crystal  space group  functional  magnetic moment per atom [μB per atom]
BaLaFe7  R-3m  PBE  1.77
LaI3  Fddd  r2SCAN  0.00
Ca5NiZn2  Fmmm  r2SCAN  0.00
Ni3Ga4Ge3  Im-3m  r2SCAN  0.00